{"compound": "Ca2(OH)2IBr", "space_group": "Cm", "method": "r2SCAN shifted to the HSE06 gap", "refractive index at 589 nm (at 9° from c)": 1.80, "refractive index at 589 nm (nearly perpendicular to the bc plane)": 1.83, "refractive index at 589 nm (along b)": 1.83}
{"compound": "K2LaHoS4", "space_group": "P2/m", "method": "r2SCAN+rVV10 shifted to the HSE06 gap", "refractive index at 589 nm (perpendicular to the ab plane)": 2.16, "refractive index at 589 nm (along b)": 2.29, "refractive index at 589 nm (along a)": 2.30}
{"compound": "FeIn₂K₃O₆", "space_group": "C2/m", "method": "r2SCAN+U shifted to the HSE06 gap", "refractive index at 589 nm (perpendicular to the ab plane)": 1.88, "refractive index at 589 nm (at 12° from b)": 2.00, "refractive index at 589 nm (at 12° from a)": 2.00}
{"compound": "ferrous fluoride", "space_group": "Pbcn", "lab value": "FeF2 (tetragonal, P42/mnm): refractive index = 1.514 (single crystal, at 589 nm, in the basal plane, 298 K), refractive index = 1.524 (single crystal, at 589 nm, along c, 298 K)", "method": "r2SCAN+U shifted to the HSE06 gap", "refractive index at 589 nm (along a)": 1.54, "refractive index at 589 nm (along b)": 1.56, "refractive index at 589 nm (along c)": 1.56}
{"compound": "CoCrLa₂O₆", "space_group": "P2₁/c", "method": "r2SCAN+U shifted to the HSE06 gap", "refractive index at 589 nm (perpendicular to the ab plane)": 2.37, "refractive index at 589 nm (along b)": 2.37, "refractive index at 589 nm (along a)": 2.40}
{"compound": "VF3", "space_group": "I41/a", "lab value": "VF3 (R-3c): refractive index = 1.536 (at 589 nm, in the basal plane), refractive index = 1.544 (at 589 nm, along c)", "method": "r2SCAN+U shifted to the HSE06 gap", "refractive index at 589 nm (across c)": 1.51, "refractive index at 589 nm (along c)": 1.50}
{"compound": "Ba2As3", "space_group": "P21/c", "method": "r2SCAN+rVV10 shifted to the HSE06 gap", "refractive index at 589 nm (at 32° from c)": 3.58, "refractive index at 589 nm (at 33° from a)": 3.64, "refractive index at 589 nm (along b)": 4.06}
{"compound": "W2SeS3", "space_group": "P-6m2", "method": "r2SCAN shifted to the HSE06 gap+SOC", "refractive index at 589 nm (across c)": 4.38, "refractive index at 589 nm (along c)": 3.10}